Simulation summary

Task: estimate the DD-PBE0 on HSE06 geometries result for a Sn-vacancy complex (VC–SnC) in diamond (carbon) (charge +1, spin 1/2, about C2h symmetry, nucleus: C with 4 C at 1.54 to 1.55 Å, 2.41 Å from the atom with the most spin, mean of 2 alike).
Answer: isotropic ¹³C hyperfine coupling constant 11.8 MHz, dipolar ¹³C hyperfine coupling constant T (A∥ = a_iso + 2T) 2.52 MHz and atomic spin population (Voronoi partitioning) 0.018 electrons

Q: What does PBEsol on HSE06 geometries give for S on C's site in 4H-SiC [P63mc] (4H polytype, charge +1, spin 1/2, on the hexagonal site of C, about Cs symmetry, nucleus: C with 4 Si at 1.88 to 1.90 Å, 4.46 Å from the atom with the most spin, mean of 3 alike)?
A: The isotropic ¹³C hyperfine coupling constant is 22.8 MHz, the dipolar ¹³C hyperfine coupling constant T (A∥ = a_iso + 2T) is 0.77 MHz and the atomic spin population (Voronoi partitioning) is 0.011 electrons.